| compound | space group | system | method | result |
|---|---|---|---|---|
| orthorhombic Ag<sub>3</sub>Pt | Cmmm | - | PBEsol | density of states within about 0.2 eV of the Fermi energy 0.324 states/eV per atom; average Fermi velocity 9.918 10⁵ m/s |
| monoclinic CoFeNiPt | P2/m | - | r²SCAN | density of states within about 0.2 eV of the Fermi energy 0.584 states/eV per atom; average Fermi velocity 4.254 10⁵ m/s; spin polarization near the Fermi level -46.47 %; largest on-site spin moment 3.107 μB |
| CsAsTe2 | P4/mbm | - | WC | density of states within about 0.2 eV of the Fermi energy 0.717 states/eV per atom |
| Mo<sub>3</sub>Se<sub>8</sub>Ta | - | isolated sheet | PBEsol | density of states within about 0.2 eV of the Fermi energy 0.453 states/eV per atom |
| SnReTe4 | P-6m2 | - | rev-vdW-DF2 | density of states within about 0.2 eV of the Fermi energy 0.696 states/eV per atom |
| tetragonal Co<sub>6</sub>InN<sub>2</sub>Sc | P4/mmm | biaxial ε<sub>∥</sub> = -3%, (001) plane | RPBE | density of states within about 0.2 eV of the Fermi energy 0.637 states/eV per atom; spin polarization near the Fermi level -23.12 %; largest on-site spin moment 0.849 μB |
| rhombohedral AuSn | R-3m | - | r²SCAN | density of states within about 0.2 eV of the Fermi energy 0.414 states/eV per atom; average Fermi velocity 14.01 10⁵ m/s; energy relative to the P63/mmc phase 41.56 meV per atom |
| CrRh3 | Pm-3m | - | LDA | density of states within about 0.2 eV of the Fermi energy 0.925 states/eV per atom; average Fermi velocity 4.652 10⁵ m/s; spin polarization near the Fermi level 40.90 %; largest on-site spin moment 1.372 μB |
| trigonal HfS<sub>2</sub>Se<sub>2</sub>Ta | P3m1 | - | optB88-vdW | density of states within about 0.2 eV of the Fermi energy 0.388 states/eV per atom |
| cubic Cl<sub>6</sub>CuInRb<sub>2</sub> | Fm-3m | - | PBEsol | density of states within about 0.2 eV of the Fermi energy 0.166 states/eV per atom |
| HfZrNi6 | P-6m2 | +2% uniaxial strain along [11-20] | PBEsol | density of states within about 0.2 eV of the Fermi energy 0.272 states/eV per atom |
| tetragonal LaNi<sub>2</sub>P<sub>2</sub> | I4/mmm | - | LDA | density of states within about 0.2 eV of the Fermi energy 0.385 states/eV per atom |